beta-tin Si [I41/amd], +3% uniaxial strain along [110]; PBEsol; mean transverse strain: -0.940 %